Q: What does r2SCAN+rVV10//rev-vdW-DF2 give for AlH3(N(CH3)3) adsorbed on Al-terminated θ-CuAl2(001) precovered with 2.2 acac per nm² (1.83 nm² cell, acac: acetylacetonate) (remark: the same calculation in rev-vdW-DF2 missed its lab check on clean surfaces; the surface itself rearranges; the layer rearranges into a higher form than its reference, and a lower one may exist; the layer has a lower arrangement that the search missed)?
A: The adsorption energy (negative if bound) is -1.58 eV.

Task: estimate the rev-vdW-DF2//r2SCAN+rVV10 result for SiF4 on Si(100)-(2×1) bearing a NH2–H pair on every dimer in the same-side (non-alternating) arrangement along the row (undissociated, 0.85 molecules/nm²) (remark: not checked against measurements).
Answer: adsorption energy (negative if bound) -0.54 eV